Computed values

* Be2Hg2Zn3Te7 (R3m): r2SCAN meta-GGA theoretical energy gap 0.9 eV
* TaGaOCl4 (C2): DD-PBE0 theoretical energy gap 3.3 eV
* scandium indium gallium nitride ScInGa2N4 (C2/m): B3PW91 theoretical energy gap 3.0 eV
* lanthanum ditelluride (LaTe2) (C2/m), +1.5% axial strain along [100] at fixed cross-section: r2SCAN meta-GGA theoretical energy gap 0.8 eV
* In2SnSi3O11 (P1): DD-r²SCANH theoretical energy gap 5.8 eV
* Al3Ga2PAs4 (Imm2), at 1 GPa: optB88-vdW theoretical energy gap 1.3 eV
* La2Pd2GeAs (P-6m2), at 2 GPa: HSEsol+SOC theoretical energy gap 0.0 eV
* TiSi3O8 (P2/m): HSE06 hybrid DFT theoretical energy gap 2.8 eV